With HSEsol, we obtain for Au2PtY (I-4m2, tetragonal) a N(E) within ~0.4 eV of E_F of 0.258 states/eV per atom.
Calculations on P substituting for N (site 4 of 4) in ZrTi2N3 (P-3m1) (1 in 24) with DFT (LDA) yield a N(E) within ~0.4 eV of E_F of 0.392 states/eV per atom.
With DFT-PBEsol, we obtain for a neutral vacancy on the Ru sublattice (V(Ru)) (next to 6 Ru, 6 Ti and 2 Zn) in ZnRu6Ti5 (Immm, orthorhombic) (24-atom simulation cell) a N(E) within ~0.4 eV of E_F of 0.514 states/eV per atom.
With OFR2, we obtain for a neutral vacancy on the Pd sublattice (V(Pd)) (site 4 of 5) in Pd14MnMg (P4/mmm, tetragonal) (32-atom simulation cell) a N(E) within ~0.4 eV of E_F of 1.235 states/eV per atom, a spin polarization ratio near the Fermi energy of 1.78 % and a largest local magnetic moment (spin contribution) of 4.048 μ_B.
Calculations on Si6CSn4Ge (P1, triclinic) with DFT-HSE06 yield a N(E) within ~0.4 eV of E_F of 0.025 states/eV per atom.
With r2SCAN+SOC, we obtain for As substituting for N (site 3 of 4) in In5GaN4Sb2 (Cm) (25% As) a N(E) within ~0.4 eV of E_F of 0.141 states/eV per atom.
With v2-sregTM, we obtain for a neutral vacancy on the Au sublattice (V(Au)) (next to 1 Au, 5 Hf and 4 Rh) in Au3RhHf2 (P4mm, tetragonal) (24-atom simulation cell) a N(E) within ~0.4 eV of E_F of 0.463 states/eV per atom.
With DFT-r2SCAN, we obtain for Ag2SrLi2P2 (R-3m, rhombohedral) a N(E) within ~0.4 eV of E_F of 0.075 states/eV per atom.
Calculations on a neutral H interstitial (H(i)) in Al3Rh2Ru (P4/mmm, tetragonal) (24-atom simulation cell) with DFT-r2SCAN yield a N(E) within ~0.4 eV of E_F of 0.214 states/eV per atom.
Calculations on a Sb-for-Te substitution (Sb(Te)) (site 2 of 2) in Pt2SSe2Te (Pm, monoclinic) (substitution level 1/4) with MS0 yield a N(E) within ~0.4 eV of E_F of 0.202 states/eV per atom.
Calculations on an As-for-S substitution (As(S)) (site 4 of 8) in VMo2WS8 (P3m1, trigonal) (substitution level 1/24) with r2SCAN+D3(BJ)-ATM yield a N(E) within ~0.4 eV of E_F of 0.161 states/eV per atom, a spin polarization ratio near the Fermi energy of 24.18 %, a net spin magnetic moment per cell of 2.601 μ_B and a largest local magnetic moment (spin contribution) of 0.841 μ_B.
With DFT-PBEsol, we obtain for In5GeSe2S2 (C2/m, monoclinic) a N(E) within ~0.4 eV of E_F of 0.266 states/eV per atom.
Calculations on a Ga-for-Sn substitution (Ga(Sn)) (site 1 of 2) in Sn2InAg5Au4 (P3m1, trigonal) (substitution level 1/8) with DFT-PBEsol yield a N(E) within ~0.4 eV of E_F of 0.294 states/eV per atom.
Calculations on a neutral vacancy on the Cu sublattice (V(Cu)) in Sn2CuNi (Pmma, orthorhombic) (32-atom simulation cell) with DFT-r2SCAN yield a N(E) within ~0.4 eV of E_F of 0.460 states/eV per atom.
With r2SCAN+SOC, we obtain for In5PtZr (P4/mmm, tetragonal) a N(E) within ~0.4 eV of E_F of 0.421 states/eV per atom.
Calculations on a neutral Y-on-Sc antisite defect (Y(Sc)) in Sc2Y2Ge2N (I4/mmm, tetragonal) (35-atom simulation cell) with DFT-HSE06 yield a N(E) within ~0.4 eV of E_F of 0.503 states/eV per atom.
With HSE03, we obtain for a Fe-for-Mn substitution (Fe(Mn)) (next to 1 Ag, 5 Mn and 8 Pd) in AgPd5Mn4 (P4/mmm, tetragonal) (dopant: Fe, 25%) (remark: not the ground state) a N(E) within ~0.4 eV of E_F of 0.339 states/eV per atom, a spin polarization ratio near the Fermi energy of -27.74 %, a net spin magnetic moment per cell of 18.45 μ_B and a largest local magnetic moment (spin contribution) of 4.491 μ_B.
With DFT (LDA), we obtain for a neutral Se interstitial in NbMo3Se6Te2 (P3m1) (36-atom cell) a N(E) within ~0.4 eV of E_F of 0.266 states/eV per atom.
Calculations on a neutral Hf-on-La antisite defect (Hf(La)) in HfLaP2 (R-3m, rhombohedral) (28-atom simulation cell) with DFT-r2SCAN yield a N(E) within ~0.4 eV of E_F of 0.366 states/eV per atom.
Calculations on an Ag-for-Rh substitution (Ag(Rh)) in C15 Rh2La (Fd-3m, cubic) (substitution level 1/16) with DFT-r2SCAN (remark: doubtful: the average over energy may be far from the value at the Fermi level itself, and can even change the other way) yield a N(E) within ~0.4 eV of E_F of 0.569 states/eV per atom.
With DFT-HSE06, we obtain for Al2Au2YSr (Pmn2_1, orthorhombic) a N(E) within ~0.4 eV of E_F of 0.417 states/eV per atom.
Calculations on a neutral vacancy on the Mn sublattice (v(Mn)) in MnV3 (Pm-3n, cubic) (32-atom simulation cell) with vdW-DF3-opt2 yield a N(E) within ~0.4 eV of E_F of 1.143 states/eV per atom.
With DFT-r2SCAN, we obtain for a Zn-for-In substitution (Zn(In)) (5-fold site) in In2PdIrBa (Cmme, orthorhombic) (substitution level 1/12) a N(E) within ~0.4 eV of E_F of 0.500 states/eV per atom.
With optB88-vdW, we obtain for infinite-layer CuSrO2 a N(E) within ~0.4 eV of E_F of 0.196 states/eV per atom.
With DFT-PBEsol, we obtain for a neutral Cr-on-Hf antisite (site 2 of 2) in HfMo2CrN4 (Pm) (32-atom cell) a N(E) within ~0.4 eV of E_F of 0.424 states/eV per atom, a spin polarization ratio near the Fermi energy of 2.29 %, a net spin magnetic moment per cell of 0.259 μ_B and a largest local magnetic moment (spin contribution) of 1.751 μ_B.
Calculations on O3-MoLiO2 with TM yield a N(E) within ~0.4 eV of E_F of 0.261 states/eV per atom.
With DFT-HSE06, we obtain for a Fe-for-Ti substitution (Fe(Ti)) in SnTi3 (Pm-3m, cubic) (substitution level 1/24) a N(E) within ~0.4 eV of E_F of 0.487 states/eV per atom, a spin polarization ratio near the Fermi energy of -2.81 %, a net spin magnetic moment per cell of 5.572 μ_B and a largest local magnetic moment (spin contribution) of 3.198 μ_B.
Calculations on a neutral vacancy on the C sublattice (V(C)) (site 3 of 3) in SnSi5C3Ge3 (Pmm2, orthorhombic) (48-atom simulation cell) with DFT-r2SCAN yield a N(E) within ~0.4 eV of E_F of 0.141 states/eV per atom.
Calculations on a Zn-for-Ga substitution (Zn(Ga)) in GaTi4C2S (P-6m2, hexagonal) (substitution level 1/4) with vdW-DF2 yield a N(E) within ~0.4 eV of E_F of 0.414 states/eV per atom.
With DFT-PBEsol, we obtain for a Ni-for-Fe substitution (Ni(Fe)) (site 4 of 4) in PtCo2Fe13 (P4/mmm, tetragonal) (dopant: Ni, 3.85%) a N(E) within ~0.4 eV of E_F of 0.815 states/eV per atom, a spin polarization ratio near the Fermi energy of -13.74 %, a net spin magnetic moment per cell of 72.29 μ_B and a largest local magnetic moment (spin contribution) of 2.667 μ_B.
With DFT-r2SCAN, we obtain for Hg2PdZr (P4/mmm, tetragonal) a N(E) within ~0.4 eV of E_F of 0.830 states/eV per atom.
Calculations on a neutral vacancy on the Al sublattice (V(Al)) in Al2Co (P4/mmm, tetragonal) (24-atom simulation cell) with DFT-r2SCAN yield a N(E) within ~0.4 eV of E_F of 0.393 states/eV per atom.